sapphire (alumina), Hf-Zr pair (HfAl–ZrAl), charge +1, spin 1/2, about C3 symmetry by r2SCAN on HSE06 geometries → N↑ − N↓ summed over all Al atoms 0.02 electrons, N↑ − N↓ summed over all Hf atoms 0.26 electrons, N↑ − N↓ summed over all O atoms 0.29 electrons, N↑ − N↓ summed over all Zr atoms 0.42 electrons
2H-aluminum nitride, B-H pair (B(Al)–Hᵢ), charge 0, spin 1/2, about Cs symmetry by HSE06 (remark: this charge is never the stable one) → N↑ − N↓ summed over all Al atoms 0.23 electrons, N↑ − N↓ summed over all B atoms 0.49 electrons, N↑ − N↓ summed over all H atoms 0.03 electrons, N↑ − N↓ summed over all N atoms 0.25 electrons
HfO2 in Pca21, Al on Hf's site next to Al on Hf's site, charge -1, spin 1/2, about C1 symmetry by PBEsol on HSE06 geometries (remark: this charge is never the stable one; the electron may be partly the host's own) → N↑ − N↓ summed over all Al atoms -0.01 electrons, N↑ − N↓ summed over all Hf atoms 0.00 electrons, N↑ − N↓ summed over all O atoms 1.01 electrons